crystal & symmetry & measured & functional & result \\
\hline
F1 Lu1 Se1 & #63 & - & r2SCAN+rVV10 & crystal density 7.50 g/cm3; energy relative to competing phases 23 meV per atom; cohesive energy E$_c$ 5.84 eV/atom \\
Ce1 Hf2 O6 & #59 & - & DFT-HSE06 & computed band gap E$_g$ 4.0 eV \\
arsenic-doped CdTe with a dopant concentration of 10^17.4 cm⁻³, grown at 560 °C and anion share 0.2 & - & - & r2SCAN & decimal logarithm of the hole number density per cubic centimetre 17.32; log₁₀ of the charge carried by compensating defects in e per cm³ 12.54; supersaturation expressed as a chemical potential difference -0.619 eV \\
Bi1 F7 Hf1 & #102 & - & DFT-r2SCAN & mean atomic volume 16 Å³ per atom \\
Si: silicon with 2 Cu and 1 H added, in charge state −1, structure 63d22e & - & - & PBEsol & energy relative to the initial configuration 0.13 eV \\
GaP:Be (8% AlP, [Be] = 10^18.25 cm⁻³, growth temperature 850 °C, anion share 0.5) & - & - & HSE (33% exact exchange) with charged-cell correction & E$_A$ − E$_V$ 0.0440 eV \\
Au1 Cs2 Cu1 S2 & #12 & - & DFT-HSE06 & computed lowest direct bandgap 2.93 eV \\
F22 Pb8 Zn3 & #1 & - & DFT-r2SCAN & magnetic moment per atom 0.0 Bohr magnetons per atom \\
S2 Sc1 Tl1(10-12) slab & #156 & - & r2SCAN+rVV10 & surface formation energy 0.5 J m⁻² \\
ZrO2: monoclinic ZrO2 with 1 C and 1 Y added, and 1 Zr removed, in charge state −1, structure be8027 & - & - & DFT-r2SCAN & energy relative to the initial configuration -0.18 eV \\
alpha-Zn$_2$V$_2$O$_7$ & #15 & - & DFT-HSE06 & computed band gap E$_g$ 4.0 eV \\
2H-PbI$_2$ & - & density 6.2 g/cm³ (hexagonal, layered) & rev-vdW-DF2 & crystal density 6.01 g/cm3; energy relative to competing phases -634 meV per atom \\